Calculated properties

- beta-Cl$_2$Pd (R$\bar{3}$): rev-vdW-DF2 (remark: has imaginary modes) minimum Cl-Cl distance 3.275 Å, nearest Cl–Pd separation 2.328 Å, minimum Pd-Pd distance 3.296 Å
- TaCl4 (C2/m): rev-vdW-DF2 minimum Cl-Cl distance 3.318 Å, nearest Cl–Ta separation 2.312 Å, minimum Ta-Ta distance 2.975 Å
- Cl$_3$W (R$\bar{3}$): rev-vdW-DF2 (remark: has imaginary modes; open d shells are described poorly without a U) minimum Cl-Cl distance 3.140 Å, nearest Cl–W separation 2.391 Å, minimum W-W distance 2.866 Å